First-principles data

DFT (r2SCAN) predicts that CdO$_6$Ta$_2$ in #12 has a formation energy per atom of -2.7 eV atom⁻¹.
MS-PBEl predicts that Ni$_6$TaV$_2$Zn$_3$ in #65 has a formation energy per atom of -0.2 eV atom⁻¹.
rVV10 gives Nb$_4$S$_4$Se$_3$Te in #6 a formation energy per atom of -0.9 eV atom⁻¹.
r²SCAN+SOC gives CuInSn in P42/mmc (remark: doubtful: it includes the strain energy of another functional's geometry) a formation energy per atom of 0.0 eV atom⁻¹.
rev-vdW-DF2 gives Bi$_2$Sb$_2$SeTe$_5$ in #10 a formation energy per atom of -0.2 eV atom⁻¹.
hybrid DFT (HSE06) predicts that BaGeMg in #62 has a formation energy per atom of -0.6 eV atom⁻¹.
DFT (r2SCAN) gives FeMn$_5$Ni$_8$Pt$_2$ in #2 (remark: doubtful) a formation energy per atom of -0.3 eV atom⁻¹.
rMS-RPBEl predicts that C$_2$Hf$_7$N$_5$ in #139 (remark: doubtful: it includes the strain energy of another functional's geometry) has a formation energy per atom of -1.5 eV atom⁻¹.
hybrid DFT (HSE06) predicts that Sc5Pt4Ga in P4/mmm (remark: doubtful: it includes the strain energy of another functional's geometry) has a formation energy per atom of -1.3 eV atom⁻¹.
DFT (r2SCAN) gives Ca3Ag2Al7 in R-3m a formation energy per atom of -0.3 eV atom⁻¹.
DFT (r2SCAN) gives Co$_8$Ni$_2$Pt in #12 a formation energy per atom of 0.0 eV atom⁻¹.
hybrid DFT (HSE06) gives V$_8$W in #139 (remark: doubtful: it includes the strain energy of another functional's geometry) a formation energy per atom of 0.0 eV atom⁻¹.